DFT results

At the rVV10 level, a sheet of WMoO6 in Pm (2 layers) shows an average nearest-neighbor distance ⟨dNN⟩ of 1.791 Å, a thickness d from the bottommost to the topmost atom of 13.57 Å and an average spacing between adjacent layers of 7.155 Å. At the r2SCAN+rVV10 level, a 2D form of Bi₂GeTe₄ in R3m (1 layer) shows a cleavage energy Ecl of 0.32 J m-2. At the DFT (PBEsol) level, the (11-20) surface of Sc3AlN4 in R-3m (6.2 Å film) shows a surface energy per unit area of 2.64 J m-2. According to DFT (PBEsol), the (10-10) surface of ZrV2N3 in P-3m1 (5.2 Å film) has a near-Fermi-level density of states (DOS, window half-width ≈ 0.2 eV) of 0.498 states/eV per atom. At the DFT (PBE) level, the tetragonal Ba122 (101) surface in I4/mmm (7.6 Å film) (remark: doubtful) shows a near-Fermi-level density of states (DOS, window half-width ≈ 0.2 eV) of 1.071 states/eV per atom. At the DFT (PBEsol) level, the chalcopyrite Ga₀.₅Al₀.₅P (110) surface (3.9 Å film) shows an electron affinity of 3.86 eV. At the DFT (PBEsol) level, a Cu dopant on a Co site (6-fold site) in Co₇Si₆Zr₄ in Im3̄m (1 in 14) (remark: doubtful) shows a near-Fermi-level density of states (DOS, window half-width ≈ 0.4 eV) of 0.480 states/eV per atom. At the SevenNet-l3i5 (machine-learned potential) level, a F dopant on a N site in C₃NZr₄ in R3̄m (1 in 4) shows a substitution energy of -0.79 eV.